Within DFT (PBEsol), randomly distributed substitutional W on Zr sites in ZrN (Fm-3m, cubic) (6% of Zr sites, equivalent to 2.9 per 100 total lattice sites) is found to have an atomic RMSD from ideal lattice sites of 0.03 Å and a maximum principal strain across cells, referenced to the volume-matched perfect crystal, with an uncertainty of up to 2 percentage points of 0.2 %.

Randomly distributed substitutional Re on W sites in W (Im-3m, cubic) (25.0 for every 100 atomic sites of the perfect crystal) was studied in DFT (PBEsol), where its atomic RMSD from ideal lattice sites equals 0.02 Å and its maximum principal strain across cells, referenced to the volume-matched perfect crystal, with an uncertainty of up to 2 percentage points equals 0.1 %.

A random distribution of interstitial oxygen in AlCo (Pm-3m, cubic) (6.1 per 100 host sites, ferromagnetic initial configuration) was studied in DFT (PBEsol) (remark: the interstitials may not be on their most stable site; not fully relaxed), where its atomic RMSD from ideal lattice sites equals 0.16 Å, its maximum principal strain across cells, referenced to the volume-matched perfect crystal, with an uncertainty of up to 2 percentage points equals 1.5 %, its mean coordination number (CN) of an interstitial with Al atoms equals 3.2 and its mean coordination number (CN) of an interstitial with Co atoms equals 2.1.